Simulation summary

gas-phase reaction SrCp2 → SrCp + Cp by a collision-limit estimate on PBE0-D3(BJ) (remark: not checked against measurements) -> log10 k_∞ (s⁻¹), upper bound, 200 °C -21.2, log10 k_∞ (s⁻¹), upper bound, 300 °C -14.2, log10 k_∞ (s⁻¹), upper bound, 400 °C -9.3
the reaction 2 Ni(PF3)4(g) + SiH3N(CH3)2(g) → Ni2Si(s) + 8 PF3(g) + CH3NCH2(g) + 2 H2(g) by rev-vdW-DF2 (remark: this method missed its lab check, putting depositions too far uphill) -> ΔE_elec of reaction 3.48 eV, Gibbs free energy of reaction at 200 °C and 1 bar partial pressure of each gas -2.92 eV, Gibbs free energy of reaction at 300 °C and 1 bar partial pressure of each gas -4.10 eV, Gibbs free energy of reaction at 400 °C and 1 bar partial pressure of each gas -5.25 eV
amorphous In-Zn oxide (In:Zn = 1:5), O atom (bonded to 1 In and 2 Zn; 2.77 Å from the defect) at an O vacancy holding one H (charge -1; as H on metal; the missing O was bonded to 3 In; nearest metals In at 2.1 Å, In at 2.1 Å, In at 2.3 Å, In at 3.5 Å and Zn at 3.5 Å) by HSE06 on r²SCAN geometries (remark: such values missed their lab check; a learned potential made the glass; it may ionize in a larger cell; metals trap two of the electrons, and in HSE06 such forms are almost never as stable as charge +1) -> electric quadrupole coupling constant C_Q of the O-17 nucleus 4.60 MHz
non-crystalline In–Ga–Zn oxide with [In]:[Ga]:[Zn] = 2:2:1, O atom (bonded to 1 In, 1 Ga and 1 Zn; 2.04 Å from the defect) at interstitial H (charge +1; as a hydroxyl; nearest metals Zn at 2.4 Å, Zn at 2.4 Å, In at 2.7 Å, In at 3.4 Å and Ga at 3.5 Å) by LAK on r²SCAN geometries (remark: such values missed their lab check; a learned potential made the glass) -> electric quadrupole coupling constant C_Q of the O-17 nucleus 4.56 MHz
wurtzite ZnO [P63mc], N on O's site next to interstitial H, charge +1, spin 1/2, about Cs symmetry, nucleus: Zn with 3 O at 1.96 to 1.98 Å and 1 N at 1.98 Å, 1.98 Å from the atom with the most spin, mean of 2 alike by r²SCAN on HSE06 geometries -> zinc-67 nuclear quadrupole coupling constant (NQCC) 6.02 MHz, spin density integrated over the atom's Voronoi cell 0.016 electrons
gaseous GeMe2(OH)2, name: dihydroxydimethylgermane by r²SCAN-D4//ωB97X-D3(BJ) (remark: not checked against measurements) -> ionization energy without geometry relaxation 9.82 eV, IP_ad 9.23 eV
a-Si3N4 surface bearing 4.3 NH2 groups and 4.3 NH groups per nm², reaction N-H* + HfCl4 → N-HfCl3* + HCl at a full inhibitor layer of benzenethiol (bound by PhSH + NH2* → C6H5S* + NH3; 3.4 per nm²), less one molecule per cell,, 1.16 nm² cell, gas at 10 Pa by transition-state theory on HSE06-D3(BJ)//r²SCAN+rVV10 (remark: not checked against measurements; its edge-sharing tetrahedra may be unusually reactive; one patch of a glass that a learned potential made; the slab has a lower form; with estimated vibrations) -> log10 of the net rate per site in s⁻¹ at 150 °C, ignoring competing reactions -4.8, log10 of the net rate per site in s⁻¹ at 250 °C, ignoring competing reactions -1.6, log10 of the net rate per site in s⁻¹ at 350 °C, ignoring competing reactions -1.2
reactant complex of the gas-phase reaction Hf(CH3O)3Cp + SiF(OH)(OSiH3)2 → Hf(OSiF(OSiH3)2)(CH3O)3 + CpH, singlet; second reactant: a molecular model of a silanol beside a fluoride; surface modeled: silica by ωB97X-D3(BJ) -> entropy with respect to the infinitely separated reactants (298 K, 1 bar) -273.2 J/(mol K), Hf–O distance for the extra bond between the two reactants 2.26 Å, Hf-O MBO (additional reactant–reactant bond) 0.31, O–Si distance for the extra bond between the two reactants 1.92 Å, O-Si MBO (additional reactant–reactant bond) 0.56, Hirshfeld partial charge summed over the first reactant's atoms 0.24 e
the reaction SiClF2* → SiClF* + F* on Si-terminated Mo3Si(110) by RPBE//rev-vdW-DF2 (remark: not checked against measurements) -> reaction energy with each species adsorbed separately 0.37 eV
CH3NCH2 adsorbed on the Mo/N-terminated (001) surface of β-Mo2N by detailed balance with unit sticking on r²SCAN+rVV10//rev-vdW-DF2 (remark: the same calculation in rev-vdW-DF2 missed its lab check on binding energies) -> log10 of the desorption rate constant in s⁻¹ at 200 °C -10.3, log10 of the desorption rate constant in s⁻¹ at 300 °C -5.4, log10 of the desorption rate constant in s⁻¹ at 400 °C -1.9
AlN (0001) face covered with adsorbed hydrogen, reaction H(g) + H* → H2(g) (abstraction by a radical) at a surface Al atom, H on three top atoms in four, 1.00 nm² cell by r²SCAN+rVV10 (remark: not checked against measurements) -> E(separated products) − E(separated reactants) -0.95 eV, reaction energy from separated reactants to adsorbed products, before desorption -1.39 eV, ΔE_des of the gaseous product 0.44 eV
non-crystalline In–Ga–Zn oxide with [In]:[Ga]:[Zn] = 4:1:1, defect-free by r²SCAN ΔSCF (remark: such values missed their lab check; a learned potential made the glass) -> change in the mean binding-energy difference O 1s less In 3d (relative to crystalline In2O3, highest of 4 quenched samples) 0.13 eV, 1-sigma scatter of the change in the average XPS binding energy difference O 1s − In 3d (4 quenched samples) 0.09 eV, change in the mean binding-energy difference O 1s less Zn 2p (relative to crystalline ZnO, mean over 4 quenched samples) -0.56 eV, change in the mean binding-energy difference O 1s less Zn 2p (relative to crystalline ZnO, lowest of 4 quenched samples) -0.69 eV, change in the mean binding-energy difference O 1s less Zn 2p (relative to crystalline ZnO, highest of 4 quenched samples) -0.48 eV, 1-sigma scatter of the change in the average XPS binding energy difference O 1s − Zn 2p (4 quenched samples) 0.1 eV
wurtzite gallium(III) nitride [P6_3mc], interstitial H atom neighboring an In substitutional on Ga (H(i)–In(Ga)), charge +1, Cs symmetry, local vibrational mode: the 5th highest of 6, mostly of atoms other than the defect's H, in a phonon gap by r²SCAN (remark: its lab check passed, but had no case like this) -> ω_harm 452 cm^-1, harmonic vibrational frequency with one ¹⁴N atom 1.03 Å from the defect's H replaced by ¹⁵N 440 cm^-1
the reaction CH3CCHCCH2* → CH3CCHCCH* + H* on Co/Si-terminated CoSi(100) by rev-vdW-DF2 (remark: this method missed its lab check) -> activation energy from the adsorbed reactant 0.29 eV
zinc-blende boron nitride, F substitutional on N (FN), charge +1, 1 unpaired electron, no free-carrier scattering by r²SCAN + T-matrix and Boltzmann transport (remark: this method missed its lab check on dopants that give free carriers; the defect's scattering is probably a little low; leaves out scattering by the defect's spin or reorientation; rough, as an atom is too loosely held to be harmonic) -> defect density required to reduce the lattice thermal conductivity by 10% at room temperature 3.5e+18 cm^-3, defect density required to reduce the lattice thermal conductivity by 50% at room temperature 5.9e+19 cm^-3
AlSb (aluminum antimonide) [F-43m], As substitutional on Sb (AsSb), neutral, 1e20 defects/cm³ by PBEsol (partly with r²SCAN force constants) + T-matrix and Boltzmann transport (remark: the same calculation in r2SCAN missed its lab check) -> κ_L (300 K, boundary MFP 20 nm) 4.26 W/m·K, κ_L (300 K, boundary MFP 100 nm) 9.21 W/m·K, κ_L (300 K, boundary MFP 1000 nm) 18.7 W/m·K
N_O defect in a-In-Ga-Zn-O with a cation ratio of In:Ga:Zn = 1:1:2, at an O site originally bonded to Ga at 1.83 Å, Zn at 1.95 Å, Zn at 1.97 Å, Zn at 2.05 Å by DD-PBE0 (remark: a learned potential made the glass; not checked against measurements, and a related check on crystals missed; a single hole may be bound too weakly; one site in one model) -> effective correlation energy U 0.30 eV
non-crystalline In–Ga–Zn oxide with [In]:[Ga]:[Zn] = 10:1:1, In atom (bonded to 6 O at 2.08 to 2.52 Å), defect-free, quenched sample 3 by HSE06 on r²SCAN geometries (remark: such values missed their lab check, which had only other elements; a learned potential made the glass) -> quadrupole coupling constant C_Q of ¹¹⁵In -247 MHz
clean Al(111) surface, surface Al atom (bonded to 6 Al, and to Cl of the adsorbate; 0.6 Å above the adsorbate-free surface's top heavy atom; one of 2 alike) beside the adsorbed product of the step MoCl4* → MoCl3* + Cl* (earlier: MoCl5 dissociates at its bond to Cl), coverage 0.91 per nm² by RPBE ΔSCF on r²SCAN+rVV10 geometries (remark: its lab check passed, but had no case like this; the product may have lower forms) -> Al 2p3/2 core-level binding energy relative to E_F (calibrated against one experimental peak) 72.94 eV, ΔBE(Al 2p3/2) vs. the substrate peak 0.30 eV
HfRhSn [P-62c], r2SCAN structure by LAK + Boltzmann transport with a constant relaxation time (remark: the same calculation in r2SCAN missed its lab check on Hall coefficients for a constant mean free path; so anisotropic that a polycrystal's value can lie far from the mean) -> ordinary R_H (B ∥ a, B → 0, 295 K) -6.90 ×10⁻¹⁰ m³/C, ordinary Hall coefficient R_0 in the low-field limit (T = 295 K, H ∥ c, negative for electrons) -14.8 ×10⁻¹⁰ m³/C, direction-averaged ordinary low-field Hall coefficient R_H at 295 K (negative for electrons) -9.55 ×10⁻¹⁰ m³/C
non-crystalline In–Ga–Zn oxide with [In]:[Ga]:[Zn] = 4:2:3, O atom (bonded to 3 In and 1 Zn; 3.39 Å from the defect) at an O vacancy holding two H (charge +2; as one H on metal and a hydroxyl; the missing O was bonded to 3 In; nearest metals In at 2.0 Å, In at 2.2 Å, In at 2.2 Å, Ga at 3.0 Å and Zn at 3.1 Å) by LAK on r²SCAN geometries (remark: such values missed their lab check; a learned potential made the glass) -> electric quadrupole coupling constant C_Q of the O-17 nucleus -2.60 MHz
W (tungsten) [Im-3m], Al solute substituting for W at the screw dislocation with Burgers vector 1/2⟨111⟩, Burgers vector 1/2⟨111⟩, line along ⟨111⟩, one defect per 8.2 Å of line by PBEsol (remark: the same calculation in r2SCAN missed its lab check) -> E_b to the dislocation, positive if attractive 0.48 eV
substitutional Ru atom in the top layer of Cu(110) by rev-vdW-DF2 (remark: this method missed its lab check on pure metals) -> substitution energy of Ru for Cu relative to bulk Ru and bulk Cu 2.03 eV, ΔE_seg (this site minus the equivalent site at 3.7 Å depth) 1.10 eV
coincidence interface of NiAl(110) with Ru(0001), matched at 8:15 surface cells, rotated by 30°, Ru strained by -0.2% and -2.2% by RPBE (remark: not checked against measurements; an idealized interface) -> work of separation between the interfacial NiAl layer and the rest of the NiAl 2.92 J/m²